chromium niobium carbide Cr2Nb2C3 (I4/mmm, tetragonal) by PBE (remark: doubtful: it includes the strain energy of another functional's geometry) -> formation energy -0.11 eV per atom
antiperovskite Li3OCl by PBE+D3 -> calculated smallest direct gap 5.139 eV